DFT results

| Formula | Functional | Remark | Result |
|---|---|---|---|
| amorphous Ga0.7Al0.3O1.5 on Ge | r2SCAN meta-GGA | a learned potential made the glass; this method failed its lab check | insulator density 4.323 g/cm³; insulator's optical permittivity 3.113 |
| MoTeS/MoxW1−xS2 (x = 0.75) bilayer | r²SCAN+rVV10 | - | binding energy 17.89 meV/Å²; spacing 3.353 Å; interface dipole 0.058 eV |
| film of Er(0001) on PrCd(111) | r²SCAN+rVV10 | - | work of separation 2.07 J/m²; shortest distance across 2.89 Å; contact potential -0.32 eV |
| CuAlSe2(110)/CuBr(110) junction | r²SCAN+rVV10 with dielectric-dependent hybrid r²SCAN band edges | this method missed its lab check | valence offset (film less substrate) 0.27 eV; conduction offset (film less substrate) 0.15 eV |